Q: What does r²SCAN give for a Zn atom (bonded to 4 O at 1.97 to 2.02 Å) in underdense amorphous InGaZnO4 of density 5.53 g/cm³ (pristine, quenched model 8) (remark: such values missed their lab check; a learned potential made the glass)?
A: The electric quadrupole interaction constant C_Q(⁶⁷Zn) is -18.1 MHz and the η_Q is 0.33.